Task: estimate the r2SCAN meta-GGA result for Al7Mg6 (space group R-3m, no. 166).
Answer: exothermicity of the F2 uptake reaction 11.48 eV per molecule and first-step F2 uptake by mass 68.1 %